Simulation summary

- gas-phase oxidative-addition pathway from W(CO)5 + HCl to WHCl(CO)5: ωB97X-D3(BJ) q(W) (Hirshfeld, product) 0.09 e
- the gas-phase addition WO2Cl2 + BCl3 → WO(BCl2O)Cl3: ωB97X-D3(BJ) q(W) (Hirshfeld, product) 0.73 e, q(B) (Hirshfeld, product) 0.21 e
- addition channel of the gas-phase WOF4 + BH3 reaction leading to WH(BH2O)F4: ωB97X-D3(BJ) q(W) (Hirshfeld, product) 0.89 e, q(B) (Hirshfeld, product) 0.27 e
- the gas-phase addition WO2Cl2 + SiH4 → W(SiH3O)(OH)Cl2: ωB97X-D3(BJ) q(W) (Hirshfeld, product) 0.64 e, q(Si) (Hirshfeld, product) 0.41 e
- addition channel of the gas-phase WOCl4 + SiH2Cl2 reaction leading to W(SiH2ClO)Cl5: ωB97X-D3(BJ) q(W) (Hirshfeld, product) 0.64 e, q(Si) (Hirshfeld, product) 0.42 e
- insertion WOCl4(g) + SiCl2(g) → WO(SiCl3)Cl3(g): ωB97X-D3(BJ) q(W) (Hirshfeld, product) 0.58 e, q(Si) (Hirshfeld, product) 0.21 e